Simulation summary

Pnma Ca3SiO(110) on I4/mmm Bi2O2Se(112) by r²SCAN+rVV10 → work of separation 1.65 J/m2, minimum distance across the interface d_min 2.26 Å, interface dipole -1.04 eV
TiO2(110) [P4_2/mnm] with a SnTe(110) [Fm-3m] overlayer, coincidence cell 2 by r²SCAN+rVV10 → work of separation 0.572 J/m2, minimum distance across the interface d_min 2.23 Å, interface dipole -0.295 eV
Si(100) [Fd-3m] with a LiCoO2(10-14) [R-3m] overlayer by r²SCAN+rVV10 → work of separation 2.02 J/m2, minimum distance across the interface d_min 1.70 Å, interface dipole -0.795 eV
Zr(10-10) [P6_3/mmc] with a Co2B(101) [I4/mcm] overlayer by r²SCAN+rVV10 → work of separation 4.84 J/m2, minimum distance across the interface d_min 2.35 Å, Φ(film) − Φ(substrate) 0.588 eV
PbS(100) [Fm-3m] with a GaP(110) [F-43m] overlayer by r²SCAN+rVV10 → work of separation 0.432 J/m2, minimum distance across the interface d_min 2.33 Å, interface dipole 0.961 eV
WS2(0001) [P6_3/mmc] with a Ta2O5(100) [C2/c] overlayer by r²SCAN+rVV10 → work of separation 0.383 J/m2, minimum distance across the interface d_min 2.96 Å, interface dipole 0.127 eV
SnO2(100) [P4_2/mnm] with a V3Sb(100) [Pm-3n] overlayer by r²SCAN+rVV10 (remark: this method failed a lab check: work of separation) → work of separation 3.91 J/m2
MoTe2(0001) [P6_3/mmc] with a K3P(0001) [P6_3/mmc] overlayer by r²SCAN+rVV10 → work of separation 0.439 J/m2, minimum distance across the interface d_min 3.49 Å, interface dipole -2.32 eV
CuAl2(101) [I4/mcm] with a MgAu(110) [Pm-3m] overlayer by r²SCAN+rVV10 → work of separation 2.10 J/m2, minimum distance across the interface d_min 2.46 Å, Φ(film) − Φ(substrate) -0.555 eV
Ag(001)/rock salt-type BaO(001) stack by r²SCAN+rVV10 (remark: this method failed a lab check: a work of adhesion's change between two substrates) → work of separation 0.650 J/m2, work of adhesion (capped at twice the metal surface energy) 0.652 J/m2, equilibrium contact angle 120 °
InP(110) [F-43m] with a BN(110) [F-43m] overlayer by r²SCAN+rVV10 → work of separation 0.245 J/m2, minimum distance across the interface d_min 3.07 Å, interface dipole -0.124 eV
C2/c PrNbO4(110) on Cmcm KCuO2(110) by r²SCAN+rVV10 → work of separation 1.11 J/m2, minimum distance across the interface d_min 2.56 Å, interface dipole 1.61 eV
R-3m BaSiF6(11-20) on P63/mmc MoTe2(0001) by r²SCAN+rVV10 → work of separation 0.238 J/m2, minimum distance across the interface d_min 3.12 Å, interface dipole 0.0664 eV
Ag3AsSe3(11-20) [R3c] with a Cu(110) [Fm-3m] overlayer by r²SCAN+rVV10 (remark: this method failed a lab check: work of separation) → work of separation 1.79 J/m2
BaMg2Sb2(0001) [P-3m1] with a BaMg2P2(0001) [P-3m1] overlayer, coincidence cell 2 by r²SCAN+rVV10 → work of separation 0.853 J/m2, minimum distance across the interface d_min 2.62 Å, interface dipole -0.595 eV
F-43m BeTe(110) on Fm-3m MgS(100) by r²SCAN+rVV10 → work of separation 0.211 J/m2, minimum distance across the interface d_min 2.17 Å, interface dipole 0.764 eV
HfZrO4(001) [P-1] [baddeleyite (001)] with a W(100) [Pm-3n] overlayer by r²SCAN+rVV10 (remark: this method failed a lab check: work of separation) → work of separation 2.97 J/m2
ScPO4(110) [I4_1/amd] with a 4H SiC(11-20) overlayer by r²SCAN+rVV10 → work of separation 1.55 J/m2, minimum distance across the interface d_min 1.53 Å, interface dipole 0.564 eV
TiAl(001) [P4/mmm] with a Nb2B3(010) [Cmcm] overlayer by r²SCAN+rVV10 → work of separation 4.36 J/m2, minimum distance across the interface d_min 2.69 Å, Φ(film) − Φ(substrate) -0.406 eV
P-3m1 Sb2Te(0001) on Ibam Ba2ZnBi2(010) by r²SCAN+rVV10 (remark: this method failed a lab check: work of separation) → work of separation 0.532 J/m2
TaRuSb(110) [F-43m] with a Hf5Te4(100) [I4/m] overlayer by r²SCAN+rVV10 (remark: this method failed a lab check: work of separation) → work of separation 1.94 J/m2
SrS2(112) [I4/mcm] with an Y3Al5O12(110) [Ia-3d] overlayer by r²SCAN+rVV10 → work of separation 1.58 J/m2, minimum distance across the interface d_min 2.29 Å, interface dipole -0.869 eV
Pm-3m SrTiO3(100) on P-4m2 InGaP2(100) [zincblende (110)], fit 3 by r²SCAN+rVV10 → work of separation 0.770 J/m2, minimum distance across the interface d_min 2.16 Å, interface dipole -2.49 eV
P63/mmc Zr(10-10) on Pmn21 Cu3AsS4(110) by r²SCAN+rVV10 (remark: this method failed a lab check: work of separation) → work of separation 3.79 J/m2